optB86b-vdW on r2SCAN geometries gives Li in solid solution in TiB2 (space group P6/mmm) (rich limits set by the pure elements or spontaneous vacancies, ignoring other compounds) (remark: the same calculation in r2SCAN missed its lab check; may not be converged with the cell's size; this route is in doubt) a Q (V_Ti mechanism, equilibrium, Ti-rich, from the most stable site) of 10.60 eV and an activation energy for Ti-vacancy-mediated diffusion at equilibrium under B-rich conditions, referenced to the most stable site of 7.31 eV.
r2SCAN molecular dynamics predicts that one impact of a neutral 25 eV Kr atom on monoclinic HfO2(-111) after fluorination to a coverage of 18.3 F/nm² (incident along the normal, on a line that passes 1.14 Å from F 1.0 Å above the top and 1.30 Å from Hf 0.5 Å below the top, slab at 0 K, at the moment of the greatest force on the projectile) (remark: the total energy wasn't well conserved; one trajectory, not a mean) has a projectile's kinetic energy of 4.83 eV.
HSE06 hybrid DFT gives S substituting for O (S(O)) in monoclinic ZrO2 (space group P2_1/c) (charge +1, spin 1/2, on the O site with 3 Zr at a mean 2.09 Å, about C1 symmetry, nucleus: O with 3 Zr at 2.08 to 2.16 Å, 2.6 Å from the atom with the most spin) (remark: this charge is never the stable one) a ¹⁷O isotropic hyperfine coupling constant of -5.94 MHz, an electron–nuclear dipolar coupling constant T for ¹⁷O (A∥ = A_iso + 2T) of -4.33 MHz, an e²qQ/h for ¹⁷O of -1.29 MHz, a nuclear quadrupole coupling asymmetry η of 0.66, a spin-up minus spin-down electron count in the atom's Voronoi cell of 0.025 electrons and a PAW-sphere s spin population of the atom of 0.001 electrons.
PBEsol on r2SCAN geometries gives Ca substituting for Ta (Ca(Ta)) in Ta2N (space group P-31m) (remark: not checked against measurements) a Ca impurity formation energy, referenced to bulk Ca and bulk Ta of 1.47 eV.
r2SCAN on PBEsol geometries predicts that Ru35W65 in the amorphous state (melt-quenched) (remark: one sample is partly crystalline; a learned potential made the glass) has an approximate relative weight of Ru states in the projected DOS at EF of 40 % and an approximate relative weight of W states in the projected DOS at EF of 60 %.
RPBE on rescaled rev-vdW-DF2 geometries predicts that Ru in place of one Al atom 2.1 Å below the Al/Ru-terminated RuAl(110) surface (remark: the same calculation in rev-vdW-DF2 missed its lab check on pure metals; magnetic, but relaxed without spin) has a substitution energy of Ru for Al relative to bulk Ru and bulk Al of 2.12 eV.
RPBE predicts that platinum interfacial diffusion at the coincidence-lattice interface of Cu(111) against Si3N4(0001) in its β phase (matched at 9:1 surface cells, rotated by 0°, Si3N4 strained by -0.3% and -0.3%) (remark: the same calculation in r2SCAN missed its lab check; an idealized interface; may depend on the cell's width) has an activation energy in the easiest direction minus the bulk value of -0.21 eV and a difference between grain-boundary and bulk activation energies plus segregation energy (lowest-barrier direction) of -0.37 eV.
PBEsol ΔSCF on r2SCAN+rVV10 geometries gives a Ti atom (in C4H13N2OTi; bonded to O and 2 N, and to 2 O of the surface) of the adsorbed product of the step O-Ti(NMe2)3* + H2O → O-Ti(NMe2)2(OH)* + HNMe2 (earlier: Ti(NMe2)4 binds at O-H and loses NMe2 as HNMe2) on amorphous InGaZnO4 with 6.9 OH groups/nm² (coverage 0.86 per nm²) (remark: not checked against measurements; one small patch, and a learned potential made the glass; the surface is metastable, as it has a lower form; the product may have lower forms; less sure for a transition metal in a compound) a core-level Ti 2p3/2 binding-energy shift (relative to Ti bonded to 4 N in gaseous Ti(NMe2)4) of 0.83 eV.
ωB97M-V/SMD//B3LYP-D4 gives Al–N bond cleavage in AlF2(H2O)-NHAl(OH)2(H2O) (a cluster model of AlN) by F⁻ in aqueous solution (3 further explicit waters, etchant at 1 mol/L, a path on which the metal first binds the new group) (remark: this method missed its lab check; the metal has fewer neighbors than in many solids, so may react far more easily than its film; the metal may hold too few waters; ωB97M-V's barriers on metals are below measured ones; forms with a further bridge, which can be much lower, were left out) a Gibbs free energy barrier at 25 °C (largest rise from the reactants or any preceding minimum) of 49.7 kJ/mol and a base-10 logarithm of the per-bond Eyring rate in s⁻¹ at 25 °C and an etchant concentration of 1 mol L⁻¹ of 4.1.
r2SCAN-D4//ωB97X-D3(BJ) gives gaseous Y(NCO)3 (name: tris(isocyanato)yttrium) (remark: not checked against measurements) a vertical ionization energy of 9.63 eV, an IP_ad of 9.67 eV, a vertical electron affinity EA_v of 1.56 eV, an electron affinity E(optimized neutral) − E(optimized anion) of 1.70 eV and a first VDE of the corresponding monoanion of 1.94 eV.
DFT (PBEsol) gives polar orthorhombic (Pca21) Hf0.5Zr0.5O2 with Ti on 12.5% of the cation sites ((001) film at +2% biaxial strain, one quasi-random Hf14Zr14Ti4O64 cell, uniform polarization reversal with oxygen crossing the cation planes, through Pbcm) (remark: not checked against measurements) a barrier height for polarization switching of 145.2 meV per formula unit, a relative energy of the reversed state (initial state = 0, dopants not redistributed) of 0.5 meV per formula unit and a ½ΔP on switching, c-axis component of 78.8 μC/cm².
r2SCAN+rVV10 predicts that polar orthorhombic (Pca21) HfO2 with Be on 3.12% of the cation sites and compensating vacancies on 1.56% of the O sites ((111) film at -2% biaxial strain, one quasi-random Hf31BeO63 cell, uniform polarization reversal with the polar and spacer layers swapping roles) has a volume per cation site at the transition state of 32.86 Å³ and a calculated band gap (at the transition state) of 4.67 eV.
r2SCAN+rVV10 predicts that parallel-stacked bilayer CdCl2 sliding from AbC AbC to AbC BcA (sites lettered from the bottom, anions in capitals) (remark: not checked against measurements) has an interlayer binding energy (in AbC BcA stacking) of 11.78 meV/Å², a ΔE_slide out of AbC BcA stacking of 15.17 meV per unit cell, a sliding barrier per area (out of AbC BcA stacking) of 1.205 meV/Å², a sliding barrier starting from the AbC AbC stacking configuration of 12.16 meV per unit cell and a peak interlayer shear stress (out of AbC BcA stacking) of 269 MPa.
HSE06 hybrid DFT predicts that Au substituting for Sn (Au(Sn)) in rutile SnO2 (net spin 1 μB at charge 0 and 2 μB at charge -1) (remark: the spin is unsure) has an E(0/1-) - E_VBM of 2.53 eV and an E_CBM - E(0/1-) of 0.33 eV.
r2SCAN+rVV10 predicts that the reaction GeH4(g) → GeH3* + H* (dissociative adsorption; GeH3 goes to the N atom and H to the Al atom) at two bonded surface atoms (bare Al and bare N) on clean AlN(11-20) (1.07 nm² cell) (remark: not checked against measurements) has a reactant adsorption energy (negative if bound) of -0.63 eV, a reaction energy ΔEr with respect to the isolated reactants of -1.21 eV and an energy of reaction from the separated reactants to the product, minimized over the sites tried of -1.62 eV.
r2SCAN+rVV10 gives the etch reaction MgF2(s) + 2 CH3CN(g) → MgF2(CH3CN)2(g) of bulk MgF2 (space group P42/mnm) an overall reaction energy per atom removed of 2.54 eV.